Computed values

We ran r2SCAN+rVV10 on a freestanding (110)-oriented ZrO2 thin film 8 cation layers thick, cut from the ferroelectric orthorhombic Pca2_1 phase (bulk P ∥ c, 2×1 cell, adsorbate-free) (remark: not checked against measurements) and found that its average Bader charge on the cations of cation plane 1, counting inwards from the surface (mean of the two sides) is 2.59 e, its average Bader charge on the cations of cation plane 2, counting inwards from the surface (mean of the two sides) is 2.67 e, its average Bader charge on the cations of cation plane 3, counting inwards from the surface (mean of the two sides) is 2.68 e and its average Bader charge on the cations of cation plane 4, counting inwards from the surface (mean of the two sides) is 2.68 e.